Compound  Space group  Functional  Result  experiment
tetragonal Ba3 Mo2 O7  I4/mmm, tetragonal  PBEsol  theoretical density 6.96 g/cm3; energy above the lowest-energy combination of other phases 0 meV per atom; Fermi-level density of states 0.40 per eV per atom  -
Ni2Ge  Pnma  r2SCAN  theoretical density 9.10 g/cm3; energy above the lowest-energy combination of other phases 3 meV per atom; E_coh per atom 4.65 eV atom⁻¹; Fermi-level density of states 0.51 per eV per atom  -
orthorhombic As2 Hf1  Pnma, orthorhombic  r2SCAN  theoretical density 9.66 g/cm3; energy above the lowest-energy combination of other phases -29 meV per atom; E_coh per atom 4.88 eV atom⁻¹; Fermi-level density of states 0.09 per eV per atom  -
orthorhombic Co1 Mn2 Sn3  Cmmm, orthorhombic  r2SCAN  theoretical density 7.48 g/cm3; energy above the lowest-energy combination of other phases 79 meV per atom; E_coh per atom 3.50 eV atom⁻¹; Fermi-level density of states 0.58 per eV per atom  -
monoclinic Cl4 Mn1 Tl2  P21/m, monoclinic  r2SCAN+rVV10  theoretical density 5.04 g/cm3; energy above the lowest-energy combination of other phases 47 meV per atom; E_coh per atom 3.30 eV atom⁻¹  -
hexagonal Al3 Fe1 Ge2 Mg3  P-62m, hexagonal  r2SCAN  theoretical density 3.92 g/cm3; energy above the lowest-energy combination of other phases 151 meV per atom; E_coh per atom 3.27 eV atom⁻¹; Fermi-level density of states 0.14 per eV per atom  -
wadsleyite (Mg2SiO4)  -  r2SCAN  theoretical density 3.47 g/cm3; energy above the lowest-energy combination of other phases 38 meV per atom; E_coh per atom 5.82 eV atom⁻¹  density 3.49 g/cm³ (beta (modified spinel))
monoclinic B2 Ca1 K3 O6  C2/m, monoclinic  r2SCAN  theoretical density 2.57 g/cm3; energy above the lowest-energy combination of other phases 23 meV per atom; E_coh per atom 5.24 eV atom⁻¹; Fermi-level density of states 0.37 per eV per atom  -
rhombohedral S2 Sb4 Te1  R-3m, rhombohedral  r2SCAN+rVV10  theoretical density 5.74 g/cm3; energy above the lowest-energy combination of other phases 84 meV per atom; E_coh per atom 2.93 eV atom⁻¹; Fermi-level density of states 0.05 per eV per atom  -
monoclinic Te3 Ti1  P21/m, monoclinic  r2SCAN+rVV10  theoretical density 6.53 g/cm3; energy above the lowest-energy combination of other phases 42 meV per atom; E_coh per atom 3.66 eV atom⁻¹; Fermi-level density of states 0.34 per eV per atom  -
orthorhombic Mg1 S3 Zn2  Imm2, orthorhombic  r2SCAN+rVV10  theoretical density 3.41 g/cm3; energy above the lowest-energy combination of other phases 31 meV per atom; E_coh per atom 3.59 eV atom⁻¹  -
HfTi2N4  Fd-3m  r2SCAN  theoretical density 6.78 g/cm3; energy above the lowest-energy combination of other phases 111 meV per atom; E_coh per atom 6.63 eV atom⁻¹  -
trigonal Al2 Nb1 Ti3  P-3m1, trigonal  r2SCAN+rVV10  theoretical density 4.89 g/cm3; energy above the lowest-energy combination of other phases 1 meV per atom; E_coh per atom 5.19 eV atom⁻¹; Fermi-level density of states 0.99 per eV per atom  -
orthorhombic Ca1 Ga1 Pt1  Pnma, orthorhombic  r2SCAN  theoretical density 8.53 g/cm3; energy above the lowest-energy combination of other phases -26 meV per atom; E_coh per atom 4.52 eV atom⁻¹; Fermi-level density of states 0.54 per eV per atom  -
orthorhombic Au1 Ge1 Y2  Amm2, orthorhombic  r2SCAN  theoretical density 7.82 g/cm3; energy above the lowest-energy combination of other phases -10 meV per atom; E_coh per atom 4.88 eV atom⁻¹; Fermi-level density of states 0.31 per eV per atom  -
tetragonal Ge1 Te2  I-42d, tetragonal  r2SCAN  theoretical density 5.04 g/cm3; energy above the lowest-energy combination of other phases 8 meV per atom; E_coh per atom 2.85 eV atom⁻¹  -